Co3Ag2Ni3 in #156 / HSE12s (remark: doubtful: the cell isn't fully relaxed) / computed energy gap: 0.0 eV
BaAg2SiSe2S2 in Fmm2 / DFT (PBEsol) (remark: doubtful) / static dielectric constant: 12
Hg4Zn3Se2Te5 in #160, +1.6% (11-20) biaxial strain / DFT (PBEsol) / lowest optical-branch frequency at the BZ center (negative for an imaginary mode): 15.59 1/cm
C49 HfGe2 / HSE03+SOC / computed energy gap: 0.0 eV; vs expt.: band gap 0 eV (a metal, no gap)